First-principles data

AlN(10-10) (P63mc)/GeSe(100) (Pnma) by r2SCAN+rVV10 => work of separation 1.14 J/m², shortest distance across 1.99 Å, interface dipole 0.281 eV
MnAs(10-10) (P63/mmc)/CdZnTe2(100) (P-4m2) [zincblende (110)] by r2SCAN+rVV10 => shortest distance across 2.40 Å, interface dipole 0.275 eV
Na(100) (Im-3m)/Rh(100) (Fm-3m) by r2SCAN+rVV10 => work of separation 1.95 J/m², shortest distance across 2.84 Å, contact potential -2.48 eV
P63/mmc Ti2AlC(0001) on P4/nmm NdOBr(001) by r2SCAN+rVV10 with HSE06 band edges (remark: this method failed a lab check: a barrier's change between two metals on one substrate; 4f levels left out) => electron barrier 1.37 eV, hole barrier 4.12 eV
Ta0.6Al0.4O2.1 on 4H-SiC by r2SCAN with hybrid band edges (remark: a learned potential made the glass; this method failed a lab check: barrier for electrons) => electron barrier 0.758 eV
MoS2(0001) (P63/mmc)/Ge(100) (Fd-3m), fit 2 by r2SCAN+rVV10 => work of separation 0.440 J/m², shortest distance across 2.62 Å, interface dipole 0.340 eV
HfO2(110) (Pca21)/SrZrN2(10-14) (R-3m) junction by r2SCAN+rVV10 with HSE06 band edges => valence offset (film less substrate) -2.32 eV, conduction offset (film less substrate) 2.58 eV
1L-PtSeTe/1L-WSi2N4 by r2SCAN+rVV10 with HSE06 band edges => electron barrier from the lower sheet into the upper -0.661 eV
Pm-3m KMgF3(110) on P42/mnm SnO2(110), fit 2 by r2SCAN+rVV10 with HSE06 band edges => valence offset (film less substrate) -2.86 eV, conduction offset (film less substrate) 4.08 eV
R-3m RbLaO2(10-14) on F-43m GaP(100), fit 2 by r2SCAN+rVV10 => work of separation 1.17 J/m², shortest distance across 1.90 Å, interface dipole -3.21 eV
Zn(0001) (P63/mmc)/Na2S(111) (Fm-3m), fit 3 by r2SCAN+rVV10 (remark: this method failed a lab check: work of separation) => work of separation 0.454 J/m²
Pm-3n V3Sb(110) on P21/c As2Se3(010) by r2SCAN+rVV10 with HSE06 band edges (remark: this method failed a lab check: a barrier's change between two metals on one substrate) => electron barrier 1.40 eV, hole barrier 0.565 eV
BiOBr(001) (P4/nmm)/TiO2(110) (P42/mnm) junction, fit 2 by r2SCAN+rVV10 with HSE06 band edges => valence offset (film less substrate) 0.286 eV, conduction offset (film less substrate) -0.294 eV
ML α-In2Se3 (tetrahedral In down)/PtTe interface by r2SCAN+rVV10 with HSE06 band edges (remark: this method failed a lab check: a barrier's change between two contacts, against spectra) => electron barrier 0.742 eV, hole barrier 0.795 eV
Ag(111)/HfSiO4(101) (zircon type) by r2SCAN+rVV10 (remark: this method failed a lab check: a work of adhesion's change between two substrates) => work of separation 0.960 J/m², work of adhesion (at most twice the metal's surface energy) 0.963 J/m², contact angle 103 degrees
2L-BiSe2 by r2SCAN+rVV10 => normal stiffness 50.7 GPa/nm, shear stiffness 13.0 GPa/nm, gap between the layers' outermost nuclei 1.80 Å
ScPt3(100) (Pm-3m)/CaGeN2(001) (I-42d) by r2SCAN+rVV10 => shortest distance across 2.12 Å, interface dipole 1.26 eV
BaSiO3(001) (P212121)/HfZrO4(110) (P-1) [baddeleyite (110)] junction by r2SCAN+rVV10 with HSE06 band edges => valence offset (film less substrate) -1.13 eV, conduction offset (film less substrate) -0.0406 eV
Cs2ZrCl6(110) (Fm-3m)/AlAs(110) (F-43m) by r2SCAN+rVV10 => work of separation 0.157 J/m², shortest distance across 2.44 Å, interface dipole -0.868 eV
AlGaAs2(110) with a Pd overlayer by r2SCAN with HSE06 band edges (remark: this method failed a lab check: a barrier's change between two contacts on one III–V crystal; this method failed a lab check: a barrier's change between two nitrides or other such compounds on Si or Ge) => electron barrier 1.01 eV, hole barrier 0.728 eV
MnTbSi2 in Cmcm by DFT-r2SCAN => volume 16.8 Å³ per atom
Ta0.7Si0.3O2.35 on GaN by DFT-r2SCAN (remark: a learned potential made the glass) => insulator density 5.44 g/cm³, insulator's optical permittivity 3.29
Ti3Al on amorphous SiO2 by r2SCAN with HSE06 band edges (remark: a learned potential made the glass; doubtful) => hole barrier 5.28 eV
β-(InxGa1−x)2O3 (x = 0.125)/β-Ga2O3 heterojunction (substrate: β-Al0.25Ga1.75O3(010)) by a dielectric-dependent hybrid+SOC (remark: this method failed a lab check: barrier for holes) => hole barrier from the first layer into the second -0.0127 eV
Fm-3m RbCl(110) on R3m BaTiO3(11-20) by r2SCAN+rVV10 => work of separation 0.555 J/m², shortest distance across 2.73 Å, interface dipole -1.04 eV
Pt(111) (Fm-3m)/ZrGeO4(001) (I41/a) by r2SCAN+rVV10 => shortest distance across 2.09 Å, interface dipole 0.849 eV
BaAs2P in C2/m by DFT-r2SCAN => volume 26.9 Å³ per atom
MoO2(001) (P42/mnm)/AgCd2GaS4(100) (Pmn21) by r2SCAN+rVV10 (remark: this method failed a lab check: work of separation) => work of separation 1.10 J/m²
ZnMgS2 in I-42d by derived from HSE06 and from an estimate of the branch point (r2SCAN) => shifted height of the branch point above the conduction-band bottom -1.626 eV
Ac2O3(0001) (P-3m1)/Al2O3(0001) (R-3c) junction by r2SCAN+rVV10 with HSE06 band edges => valence offset (film less substrate) 1.15 eV, conduction offset (film less substrate) -2.17 eV
HfMg/Al2O3 interface by r2SCAN with HSE06 band edges (remark: a learned potential made the glass; doubtful) => hole barrier 4.91 eV
InGaSb2(112) (P-4m2) [zincblende (110)]/ZrSiO4(110) (I41/amd) junction by r2SCAN+rVV10 with HSE06 band edges => valence offset (film less substrate) 4.80 eV, conduction offset (film less substrate) -1.58 eV